| formula | space group | system | theory | remark | surface formation energy [J m⁻²] |
|---|---|---|---|---|---|
| Ga3CrV5N3 (10-10) | P3m1 | - | r2SCAN meta-GGA | - | 1.5 |
| P3N5 (010) | Pna21 | - | r2SCAN meta-GGA | - | 1.2 |
| PrGaAl | P-6m2 | (10-12) surface | r2SCAN meta-GGA | - | 1.3 |
| BNO4 (10-1) | P21 | - | r2SCAN+rVV10 | perhaps lowered by a distortion | 0.2 |